Calculated properties

## two-atom system of uncharged C and Zn in free space, lowest state found, E(AB) − E(A) − E(B)
scalar-relativistic ωB97M-V results
remark: not checked against measurements
pair potential V(r) at r = 0.9 Å: 43.39 eV
pair potential V(r) at r = 1 Å: 27.56 eV
pair potential V(r) at r = 1.1 Å: 17.25 eV
pair potential V(r) at r = 1.2 Å: 10.48 eV
pair potential V(r) at r = 1.3 Å: 6.029 eV
pair potential V(r) at r = 1.4 Å: 3.149 eV

## two-atom system of uncharged Cl and Ge in free space, lowest state found, E(AB) − E(A) − E(B)
scalar-relativistic MP2 results
remark: not checked against measurements
pair potential V(r) at r = 1.5 Å: 5.959 eV
pair potential V(r) at r = 1.6 Å: 1.866 eV
pair potential V(r) at r = 1.8 Å: -2.343 eV
pair potential V(r) at r = 2 Å: -3.792 eV